{"compound": "splitting of surface-bound HCHO into surface-bound HCO and H on the iridium (111) surface already carrying 1.9 cyclopentadienyl ligands per square nanometer", "system": "lateral cell area: 1.61 nm²", "method": "RPBE//rev-vdW-DF2", "remark": "not checked against measurements; the layer has a lower arrangement that the search missed", "surface reaction energy ΔE, each adsorbate in its own cell [eV]": -0.64}
{"compound": "carbon-depositing step CHC* → CH* + C* on aluminum-terminated Ni2Al3(10-11)", "method": "RPBE//rev-vdW-DF2", "remark": "not checked against measurements", "surface reaction energy ΔE, each adsorbate in its own cell [eV]": -1.44}
{"compound": "the reaction RhCl2* → RhCl* + Cl* on Rh(211) precovered with 3.7 P per nm²", "system": "1.07 nm² cell", "method": "rev-vdW-DF2", "remark": "this method puts whole depositions too far uphill", "surface reaction energy ΔE, each adsorbate in its own cell [eV]": -0.43}
{"compound": "CH3OH* decomposition into CH3* and OH* on the Ru(0001) surface carrying 1.9 chd per nm²", "system": "1.59 nm² cell, chd: 1,3-cyclohexadiene", "method": "r²SCAN+rVV10//rev-vdW-DF2", "remark": "not checked against measurements", "surface reaction energy ΔE, each adsorbate in its own cell [eV]": -1.10}
{"compound": "elementary step HfF3* → HfF2* + F* at the Hf/N-terminated (100) surface of HfN", "method": "RPBE//rev-vdW-DF2", "remark": "this method puts whole depositions too far uphill", "surface reaction energy ΔE, each adsorbate in its own cell [eV]": 0.28}
{"compound": "splitting of surface-bound NH3 into surface-bound NH2 and H on the molybdenum (321) surface already carrying 2.4 cyclopentadienyl ligands per square nanometer", "system": "lateral cell area: 1.67 nm²", "method": "r²SCAN+rVV10//rev-vdW-DF2", "remark": "not checked against measurements; the layer rearranges into a lower form than its reference; the layer has a lower arrangement that the search missed", "surface reaction energy ΔE, each adsorbate in its own cell [eV]": -1.57}
{"compound": "OH-terminated α-cristobalite SiO2(101) with 4.9 OH nm⁻² as single silanols", "system": "reaction O-AlMe(OH)* + H2O → O-Al(OH)2* + CH4 (co-reactant's ligand exchange; following O-H* + AlMe3 → O-AlMe2* + CH4 and then O-AlMe2* + H2O → O-AlMe(OH)* + CH4; the grafted Al is bonded to one O and one OH of the surface), lateral cell size 1.63 nm²", "method": "r²SCAN+rVV10", "remark": "not checked against measurements", "ΔE from infinitely separated reactants to infinitely separated products [eV]": -1.41, "ΔE_rxn (separated reactants → separated products, best site found) [eV]": -1.52, "reaction energy ΔE from non-interacting reactants to adsorbed products, desorption not included [eV]": -1.57, "desorption energy of the gaseous byproduct [eV]": 0.15}
{"compound": "the reaction CuI* + Al* → AlI* + Cu* on Al/Cu-terminated θ-CuAl2(101)", "method": "rev-vdW-DF2", "remark": "this method puts whole depositions too far uphill", "surface reaction energy ΔE, each adsorbate in its own cell [eV]": 0.10}